Calculated properties

aminated monoclinic HfO2(001), with 3.8 bridging NH2 and 3.8 bridging OH per nm², surface O atom (bonded to H and 2 Hf; accepting an H bond from O; 0.3 Å below the adsorbate-free surface's top heavy atom) beside reacted Cl2 (split into Cl (on Hf) and Cl (on N)), coverage 0.95 per nm²
functional: HSE06 ΔSCF on r2SCAN+rVV10 geometries
remark: its lab check passed, but had no case like this; the surface is metastable, as it has a lower form; other products may be lower
O 1s binding energy (referenced to the vacuum level of the adsorbate-free surface, calibrated to one measured line): 536.48 eV
O 1s relative binding energy (substrate line set to zero): 1.78 eV